First-principles data

β-Ga$_2$O$_3$ [C2/m], Li–S complex (LiGa–SO), charge -2, on the O site with 3 Ga at 1.84 to 1.94 Å and the Ga site with 4 O at 1.84 to 1.87 Å
functional: r²SCAN
remark: such values missed their lab check, which had only other elements
initial-state Ga 2p binding-energy shift from the perfect crystal (mean over 2 atoms 2.9 Å from the defect's centre): -0.51 eV
initial-state Ga 2p binding-energy shift from the perfect crystal (mean over 2 atoms 3.0 Å from the defect's centre): -0.94 eV
initial-state Ga 2p binding-energy shift from the perfect crystal (mean over 2 atoms 3.7 Å from the defect's centre): -0.56 eV
initial-state Ga 2p binding-energy shift from the perfect crystal (mean over 2 atoms 3.8 Å from the defect's centre): -0.81 eV